Calculated properties

| Crystal | Symmetry | System | Method | Result |
|---|---|---|---|---|
| Ge5S2Se2Te | R3m | (11-20) surface, 3.9 Å film | HSE06 hybrid DFT | E_vac − E_VBM 5.30 eV |
| TaWCN | #187 | - | optB88-vdW | DOS within ~0.2 eV of E_F 0.173 states/eV per atom |